Calculated properties

Formula  Symmetry  Case  Method  Remark  Result
Ba$_2$Sn$_2$Se$_3$Te$_3$  P-6m2, no. 187  2 GPa  LAK  -  volume 32.9 Å³ per atom
Zn$_5$SeTe$_4$  C2/m, no. 12  -  PET-OMAD-S (machine-learned potential)  -  lowest optical phonon at the zone centre (negative if imaginary) 32.57 cm⁻¹
Co$_4$NiIrCu$_2$  P2/m, no. 10  -  r2SCAN  -  density of states within about 0.2 eV of the Fermi level 0.928 states/eV per atom; spin polarisation near the Fermi level -64.57 %; largest spin moment on one atom 1.993 μB
Zn$_3$S$_2$Se  Imm2, no. 44  -  PBE0@PBE  -  calculated band gap 3.65 eV
AuC6  P6/mmm  at 12 GPa  r²SCAN+SOC  -  volume 10.5 Å³ per atom
Ba$_3$HfTi$_2$O$_9$  Cmmm, no. 65  -  r2SCAN  doubtful  hole mass (harmonic mean over directions) 1.416 m_e
Ti2Ag  I4/mmm  +2% biaxial strain in the (001) plane  rev-vdW-DF2  -  density of states within about 0.2 eV of the Fermi level 0.613 states/eV per atom; mean Fermi velocity 3.614 10⁵ m/s
Al2PAs  P3m1  +3.6% biaxial strain in the (0001) plane, other dimensions held  LDA  -  energy relative to the unstrained cell 31.89 meV/atom; mean in-plane stress, positive in tension 6.221 GPa